Simulation summary

Formula; System; Functional; Remark; Initial-state ⟨E_B(defect) − E_B(no defect)⟩ for the O 1s level of the same atoms [eV]
a-InGaZnO4; "11 O atoms (those within 4 Å of the defect) at interstitial H (charge -1; as H on metal; nearest metals Zn at 1.7 Å, In at 1.8 Å, Ga at 2.9 Å, Zn at 3.0 Å and In at 3.2 Å)"; r2SCAN; "not checked against measurements; a learned potential made the glass; usually not the lowest form at this charge; includes a lasting rearrangement of the glass; without the cell's charged background, about 0.2 eV higher per unit of positive charge"; -0.10